Simulation summary

Within MS1, Rh2LaSbAs (space group P4/nmm, #129) is found to have a density of states within about 0.2 eV of the Fermi level of 0.620 states/eV per atom.
Within N12, a (110)-oriented Ni2La3Si3 surface (space group Cmcm, #63) (7.6 Å film) is found to have a density of states within about 0.2 eV of the Fermi level of 0.820 states/eV per atom.
The (11-20) surface of Zr2GaC (space group R-3m) (4.9 Å film) was studied in DFT (LDA), where its density of states within about 0.2 eV of the Fermi level equals 0.744 states/eV per atom.
Within DFT-HSE06, a (110)-oriented Mn2NbHf surface (space group Fm-3m, #225) (8.7 Å film) is found to have a density of states within about 0.2 eV of the Fermi level of 0.735 states/eV per atom, a spin polarisation near the Fermi level of -42.41 % and a largest spin moment on one atom of 3.495 μB.
A (11-20)-oriented film of Sn2AgPd (about 10 Å thick, with Bi for the outermost Sn) was studied in optB88-vdW, where its density of states within about 0.2 eV of the Fermi level equals 0.418 states/eV per atom.
Within r2SCAN+D3(BJ)-ATM, a (110)-oriented CuPdHf4 surface (space group P4/mmm, #123) (9.0 Å film) is found to have a density of states within about 0.2 eV of the Fermi level of 0.843 states/eV per atom.
An ultrathin sheet of Sn3TaS6Se2 (space group Pm, #6) (2 layers) was studied in DFT (LDA), where its density of states within about 0.2 eV of the Fermi level equals 0.148 states/eV per atom.
Within DFT-HSE06, a (110)-oriented Cu4Zr3Sc surface (space group P4/mmm, #123) (11.3 Å film) is found to have a density of states within about 0.2 eV of the Fermi level of 0.771 states/eV per atom.